* Ca4GeN4(1 0 0) surface [C2/c]: r²SCAN ionization potential 2.80 eV
* Cd2SeS [P3m1], (11-20) surface: r²SCAN ionization potential 6.09 eV
* ilmenite-type CoTiO3(0001) surface: r²SCAN ionization potential 4.55 eV
* ZnIn2SnP4(1 0 2) surface [I-42m]: r²SCAN ionization potential 5.37 eV
* K4Fe2O5 [P21/c], (100) surface: r²SCAN ionization potential 2.98 eV
* SbAsTe3(1 0 0) surface [C2/m]: r2SCAN+rVV10 ionization potential 4.84 eV
* KBa2LaF8(1 1 2) surface [I4/mmm]: r²SCAN ionization potential 7.81 eV
* BaGa2B2O7 [Cmcm], (110) surface: r²SCAN ionization potential 6.57 eV
* In2AlAs3(1 1 6) surface [I-4m2]: r²SCAN ionization potential 5.29 eV
* orthorhombic antiperovskite Sr3SiO(1 0 0) surface: r2SCAN+rVV10 ionization potential 1.92 eV
* Lu2MoO6(1 1 0) surface [C2/c]: r²SCAN ionization potential 7.90 eV
* YInTe2 [R-3m], (0001) surface: r2SCAN+rVV10 ionization potential 3.88 eV
* ZnGaSbTe(11-20) surface [R3m]: r2SCAN+rVV10 ionization potential 5.02 eV
* Ba2Mg(BO3)2(0001) surface [R-3m]: r²SCAN ionization potential 3.59 eV
* layered perovskite Ca3Ti2O7(1 0 0) surface: r²SCAN ionization potential 4.61 eV
* Ta2Ni3Se8(1 1 0) surface [Pbam], no spin: r²SCAN ionization potential 5.28 eV
* TmIn(BO3)2(10-14) surface [R-3]: r²SCAN (remark: 4f levels left out) ionization potential 6.80 eV
* SiSe2 [P21/c], (001) surface: r2SCAN+rVV10 ionization potential 6.03 eV
* Rb2Li2GeO4 [P-1], (101) surface: r2SCAN+rVV10 ionization potential 4.21 eV
* Sr2PBr(0001) surface [R-3m]: r2SCAN+rVV10 ionization potential 4.52 eV
* SrWN3(0 1 0) surface [P21/c]: r2SCAN+rVV10 ionization potential 3.99 eV
* Al2TeS2(1 1 0) surface [I41md]: r2SCAN+rVV10 ionization potential 5.62 eV
* K2Er2B2TeO10 [P21/c], (010) surface: r²SCAN (remark: 4f levels left out) ionization potential 5.27 eV
* diamond cubic Si(1 0 0) surface [Fd-3m]: r²SCAN ionization potential 5.12 eV [lab value: ionisation energy 5.3 eV (diamond, single crystal, (100) face, clean 2x1 reconstructed surface)]
* Rb5O2F [Cmcm], (110) surface: r²SCAN ionization potential 1.83 eV
* SmBi3S6 [P21/m], (10-1) surface: r2SCAN+rVV10 (remark: 4f levels left out) ionization potential 4.63 eV
* Cd3ZnS4(1 0 2) surface [I-42m]: r²SCAN ionization potential 6.27 eV
* PbAs2O6 [P-31m], (0001) surface: r²SCAN ionization potential 5.63 eV
* Rb4HfO4(0 2 1) surface [P21/c]: r²SCAN ionization potential 2.90 eV
* Au8GeS6(1 0 0) surface [Pna21]: r²SCAN ionization potential 5.55 eV
* K3SiTe3(0 1 0) surface [C2/m]: r2SCAN+rVV10 ionization potential 3.35 eV
* SbSiTe3(0001) surface [R-3]: r2SCAN+D4 ionization potential 4.95 eV